DFT results

1. Ca2SnO4 in Pbam, Re substituting for Sn, 1 in 4: r²SCAN (remark: doubtful) largest spin moment on one atom 1.742 μB
2. MnNa2SiSe4 in P-4, no. 81: LDA largest spin moment on one atom 4.609 μB
3. CrIn2ScO6 in R3, no. 146: r2SCAN+rVV10 largest spin moment on one atom 2.585 μB
4. SnTa2O6 in C2/c, no. 15, point defect Cr(Ta), substituted fraction x = 1/8: r²SCAN (remark: doubtful: differences from other cells or methods may come from unequal k-meshes, smearings or other settings) largest spin moment on one atom 1.610 μB
5. NiRb4O4 in C2/m, no. 12, (010) surface, 6.3-Å-thick slab: r²SCAN largest spin moment on one atom 1.080 μB
6. NaMn3O6 in C2/m: PBEsol+SOC largest spin moment on one atom 2.516 μB, largest orbital moment on one atom, in size 0.009 μB
7. BaNiF6, (11-20) film, about 11 Å thick, with Br for the outermost F: HSE12 (remark: doubtful: the run may have ended in a false, metastable or unconverged electronic or spin state) largest spin moment on one atom 1.869 μB
8. Rb2NiCl5 in I4mm: PBEsol+SOC largest spin moment on one atom 0.651 μB, largest orbital moment on one atom, in size 0.019 μB
9. VSe2 in P-6m2, no. 187, 2D sheet, layer count 1: r2SCAN+D3(BJ) largest spin moment on one atom 1.113 μB
10. PdCo2FeN in P2/m, no. 10: HSE largest spin moment on one atom 3.226 μB
11. Eu2H3Br in P-3m1, no. 164, (11-20) surface, 7.9-Å-thick slab: r²SCAN largest spin moment on one atom 6.592 μB
12. CeS2 in P4/nmm, I substituting for S (8-fold site), 1 in 16: HSE largest spin moment on one atom 0.925 μB